Simulation summary

ωB97X-V run on gaseous Ru(N(CH3)2)(Me-amd)(CO)2, Me-amd: N,N'-dimethylacetamidinate finished: dipole moment μ = 3.07 D
ωB97X-D3(BJ) run on gaseous NiHF(CO)3 finished: dipole moment μ = 3.61 D
ωB97X-D3(BJ) run on gaseous RhH(hfac)(CH3)(CO)2, hfac: hexafluoroacetylacetonate finished: dipole moment μ = 2.56 D
ωB97X-D3(BJ) run on gaseous Hf(CH3S)F3 finished: dipole moment μ = 1.84 D